Calculated properties

rMS-RPBEl predicts that a substitutional tin impurity at the tantalum site (site 2 of 2) in 6R-TaSe2 (R3m) (1 in 8) (remark: doubtful: it includes the strain energy of another functional's geometry) has a substitutional energy of 3.15 eV.
OFR2 predicts that a substitutional silicon impurity at the aluminum site in intermetallic Sr2PdZnAl6 (R-3) (1 in 24) (remark: doubtful: it includes the strain energy of another functional's geometry) has a substitutional energy of 0.47 eV.
DFT-LDA gives a substitutional cobalt impurity at the arsenic site in enargite Cu3AsS4 (1 in 4) (remark: doubtful: it includes the strain energy of another functional's geometry) a substitutional energy of -0.42 eV.
optB86b-vdW predicts that a substitutional gallium impurity at the magnesium site (site 1 of 2) in β-MgMoO4 (C2/m) (1 in 8) (remark: doubtful: it includes the strain energy of another functional's geometry) has a substitutional energy of 4.10 eV.
DFT-LDA predicts that Bi substituting for S (site 1 of 2) in Cd5S3Se2 (Immm) (1 in 9) (remark: doubtful: it includes the strain energy of another functional's geometry) has a substitutional energy of 2.46 eV.
rVV10 predicts that a substitutional zinc impurity at the antimony site (5-fold site) in stibnite Sb2S3 (Pnma) (1 in 16) has a substitutional energy of 0.62 eV.
r2SCAN+rVV10 predicts that a substitutional iron impurity at the iridium site in barium iridium oxide Ba2Ir3O9 (I23) (1 in 6) (remark: doubtful: it includes the strain energy of another functional's geometry) has a substitutional energy of -1.50 eV.
SCAN+rVV10 gives a substitutional germanium impurity at the vanadium site in cubic HfV2O7 (Pa-3) (1 in 8) (remark: doubtful: it includes the strain energy of another functional's geometry) a substitutional energy of 5.50 eV.